Calculated properties

We ran PET-OMat-S (machine-learned potential) on cubic VN (F-43m) and found that its total energy with respect to the NaCl-type structure is 150.0 meV atom⁻¹.

When rhombohedral Li4AgI5 (R-3m) is calculated with GGA-PBE, the heat of formation is -1.1 eV atom⁻¹.

We ran GGA-PBE on orthorhombic HfV2GeSi (Pbcm) and found that its mean atomic volume is 15 Å³ per atom.

When orthorhombic TiNb7N8 (Cmmm) is calculated with WC, the mean atomic volume is 11 Å³ per atom.

We ran GGA-PBEsol on rhombohedral KLaNBr (R3m) ((11-20) biaxial strain, ε = +0.8%) and found that its ε⊥ (normal to the (11-20) plane) is -0.594 %.

We ran GGA-PBEsol on rhombohedral LuYAl2O6 (R32) (biaxially strained by +1.5% in the (10-10) plane, cell otherwise fixed) (remark: doubtful: the cells may differ in a second way, such as a distortion that only some of them made, so their differences needn't come from the stated change) and found that its average nearest-neighbor distance is 1.962 angstrom, its d_min(Al–first shell) is 1.886 angstrom and its maximum distance from Al to its first-shell neighbors is 1.925 angstrom.

We ran GGA-PBE on orthorhombic SnSi2O6 (C222) and found that its electron effective mass m* is 0.63 m_e.

We ran rigid-ion Morse (force field) on monoclinic Sc2TiSiO7 (Cm) ((001) biaxial strain, ε = -2.4%) and found that its strain energy is 9.167 meV atom⁻¹ and its average in-plane stress (σxx + σyy)/2 (tensile > 0) is -5.162 GPa.

When rock salt CsBr is calculated with GW (G0W0 from PBE), the calculated direct band gap is 6.738 eV. Measurements on CsBr (CsCl type, Pm-3m) find a band gap of 7.3 eV (mostly low-temperature values).

We ran GGA-PBE on SnPb2Ge3 (I-4m2) and found that its C33 is 58.23 GPa and its C44 is 27.33 GPa.

When orthorhombic ordered Zr0.5Ti0.5GeSi (F222) ((001) biaxial strain, ε = +0.75%) is calculated with GGA-PBE, the mean atomic volume is 17 Å³ per atom.

We ran GLLB-SC on tetragonal ordered In0.25Ga0.25Al0.5N (P-42m) (+1.6% axial strain in the [001] direction) and found that its electron effective mass m* is 0.23 m_e.